First-principles data

The (110) facet of Co2Si-type distrontium germanide (thickness t = 6.6 Å) was studied in PBE, where its γ_surf equals 0.6 J/m^2.

Within LDA, the (11-20) facet of Si2CGe in R3m, #160 (thickness t = 6.8 Å) is found to have a γ_surf of 0.9 J/m^2.

As measured, Ag (Fm-3m) has a mean surface energy of 1.14 J/m² (crystal-vapour). The (111) facet of fcc silver (thickness t = 12.0 Å) was studied in LDA (remark: doubtful: it includes the strain energy of another functional's geometry), where its γ_surf equals 1.1 J/m^2.

Within PBEsol, the (001) facet of C49 titanium disilicide (thickness t = 5.3 Å) is found to have a γ_surf of 1.9 J/m^2.

Within rigid-ion Morse (force field), the (001) facet of rutile tin dioxide in P42/mnm, #136 (thickness t = 8.0 Å) is found to have a γ_surf of 2.6 J/m^2.

The (0001) facet of TaGeSi in P3212, #153 (thickness t = 11.1 Å) was studied in PBE (remark: doubtful: it includes the strain energy of another functional's geometry), where its γ_surf equals 2.0 J/m^2.

The (100) facet of MnP-type palladium monosilicide (thickness t = 11.1 Å) was studied in r²SCAN (remark: doubtful: it includes the strain energy of another functional's geometry), where its γ_surf equals 1.7 J/m^2.

The (11-20) facet of layered LiMoO2 in R-3m, #166 (thickness t = 8.3 Å) was studied in LDA (remark: doubtful: it includes the strain energy of another functional's geometry), where its γ_surf equals 2.1 J/m^2.